The reaction O-H* + HfCp(NMe2)3 → O-Hf(C5H5)(NMe2)2* + HNMe2 (HfCp(NMe2)3 = (cyclopentadienyl)tris(dimethylamido)hafnium) at a full inhibitor layer of bis(dimethylamino)dimethylsilane (bound by SiMe2(NMe2)2 + H* → SiC4H12N* + C2H7N; 2.1 per nm²), less one molecule per cell, on a-SiO2 (4.1 OH/nm²) (surface cell area 1.45 nm², p = 10 Pa) was studied in transition-state theory on HSE06-D3(BJ)//r2SCAN+rVV10 (remark: not checked against measurements; one patch of a glass that a learned potential made; the reference layer relaxed to a lower form; the slab has a lower form; with estimated vibrations), where its activation energy for reaction out of the adsorbed state from the Arrhenius equation at 250 °C equals 0.10 eV, its log10 k_fwd (k_fwd in s⁻¹, adsorbed reactant) at 250 °C equals 11.4, its log10 of the rate constant of the reverse reaction in s⁻¹ at 250 °C equals 5.4 and its decadic logarithm of the reaction probability per incident molecule at 250 °C equals -0.2.